Calculated properties

Formula, Symmetry, Case, Functional, Change in cell volume [%]
InAlSb2, P-4m2, at 3 GPa, r²SCAN, -5.210